Simulation summary

With r²SCAN, we obtain for the Zr-O pair (Zr_{Hf}–O_{i}) in monoclinic hafnium oxide (net charge 0, at the O lattice position having 3 Hf atoms 2.04 to 2.14 Å away) a mean Bader charge on the 2 O atoms in the lower-valued of 2 groups at 3.5 Å from the defect centre of -1.35 e, a partial charge q from Bader analysis of one O atom 3.5 Å away from the defect center, the higher in signed value of 2 types there of -1.27 e, a net Bader charge of one oxygen atom located 3.6 Å from the centre of the defect of -1.28 e, a net Bader charge of one oxygen atom located 3.9 Å from the centre of the defect of -1.35 e and a net Bader charge of one oxygen atom located 5.1 Å from the centre of the defect of -1.35 e. Calculations on an O atom (in Cl3H2HfO3Si; bonded to H and Si; accepting an H bond from O, donating an H bond to O; one of 2 alike) of the adsorbed product of the step Si-O-H* + HfCl4 → Si-O-HfCl3* + HCl (earlier: SiCl4 binds at O-H and loses Cl as HCl, then H2O replaces the grafted group's Cl with OH, releasing HCl (three times)) on hydroxylated α-cristobalite SiO2(101) (single silanols, 4.9 OH/nm²) (at a coverage of 0.61/nm²) with r2SCAN on r2SCAN+rVV10 geometries (remark: the product may have lower forms) yield a ground-state partial charge on O from Bader analysis of -1.51 e, a final-state Bader charge of O, including the core-hole charge of -0.87 e, an increase in the adsorbate's Bader electron population with the core hole (an overestimate of the charge transfer) of 0.13 and a spread of the O 1s initial-state shifts across like atoms (highest minus lowest) of 0.11 eV. Calculations on the N-Si pair (N_{O}–Si_{Al}) in α-alumina (net charge 0 e) with r²SCAN yield a ⟨q_Bader⟩ over 2 O atoms at 3.0 Å from the defect centre of -1.68 e, a net Bader charge of one aluminum atom located 3.2 Å from the centre of the defect of 2.51 e, a net Bader charge of one oxygen atom located 3.3 Å from the centre of the defect of -1.68 e and a net Bader charge of one oxygen atom located 3.5 Å from the centre of the defect of -1.68 e.